Calculated properties

Within r2SCAN molecular dynamics, a recoiling O atom in Al₂O₃ (corundum structure, bonded to 4 Al, 190-atom cell at 0 K) (remark: this method missed its lab check in oxides; the damage healed quickly in one run near room temperature) is found to have a lowest threshold displacement energy (for any lasting damage, of 12 directions tried) of 21.6 eV and a lowest threshold displacement energy (for a Frenkel pair, not necessarily of the struck atom, of 12 directions tried) of 21.6 eV.
Within ωB97X-D3(BJ), gaseous BCl(NH3)⁺ (doublet, cation of: amminechloroboron) is found to have a Hirshfeld partial charge on boron of 0.26 e, a Hirshfeld partial charge on chlorine of 0.12 e, a Hirshfeld partial charge of the ammonia ligand of 0.62 e, a spin population (Hirshfeld) of the boron atom of 0.77, a spin population (Hirshfeld) of the chlorine atom of 0.11 and a Hirshfeld spin population of the ammine ligand of 0.12.
an adlayer of atomic Mo on Si-terminated hexagonal MoSi2(10-11) (1.07 nm² cell) was studied in rev-vdW-DF2 (remark: not checked against measurements), where its integral formation energy per adsorbate at 0.9 nm⁻², Mo(s) reference equals 1.08 eV.
the reaction Ru(CO)₂(N₂)(g) + e⁻ → Ru(CO)(N₂)⁻(g) + CO⁺(g) + e⁻ was studied in B2GP-PLYP-D3(BJ)//ωB97X-D3(BJ) (remark: not checked against measurements), where its thermochemical threshold E_th(0 K) equals 14.53 eV.
Within r2SCAN+rVV10, the etch step *MoO2 + *F → MoO2F(g) (the Mo is an adatom, and takes F from the terrace) on (110) surface of molybdenum carrying 0.9 F per nm² on the terrace (cell area 1.12 nm²) is found to have a transition-state Bader charge of the reacting F atom of -0.74 e.
NiSi (Pnma) (0.2 at.% excess Si) was studied in PBEsol + dilute-defect thermodynamics (remark: the same calculation in r2SCAN missed its lab check on diffusion in compounds), where its apparent activation energy of b-axis diffusion at 300 °C, Si vacancy mechanism, formation plus migration equals 3.73 eV, its E_a = E_f + E_m for diffusion along [010] mediated by Ni antisite-vacancy pairs at 300 °C, effective value equals 7.65 eV, its effective E_a of diffusion by the divacancy mechanism at 300 °C, b direction, sum of formation and migration energies equals 3.35 eV, its Q_eff for Ni interstitial-mediated diffusion, ∥ b, 300 °C (E_f + E_m) equals 4.48 eV and its Q_eff for Si interstitial-mediated diffusion, ∥ b, 300 °C (E_f + E_m) equals 2.81 eV.
the transition state of the gas-phase silylation TiBr4 + Si2H6 → Ti(SiH3)Br3 + SiH3Br (singlet path) was studied in ωB97X-D3(BJ), where its forming Si–Br bond length equals 2.45 Å and its Mayer bond order of the developing silicon–bromine bond equals 0.67.
an unsupported 6-cation-layer (001) slab cleaved from ferroelectric o-ZrO₂ (Pca21) (bare surfaces, in-plane lattice vectors optimized, as-cleaved areas, polar c-axis, faces assigned from the as-cleaved polarization) was studied in r2SCAN+rVV10 (remark: this method missed its lab check; the film left that phase as it relaxed, and what it became depends on the search), where its (d_1,2 − d_bulk)/d_bulk for cation planes numbered from the +P face equals -3.8 %, its (d_2,3 − d_bulk)/d_bulk for cation planes numbered from the +P face equals 12.8 %, its (d_3,4 − d_bulk)/d_bulk for cation planes numbered from the +P face equals -4.3 %, its (d_4,5 − d_bulk)/d_bulk for cation planes numbered from the +P face equals 12.8 % and its (d_5,6 − d_bulk)/d_bulk for cation planes numbered from the +P face equals -3.7 %.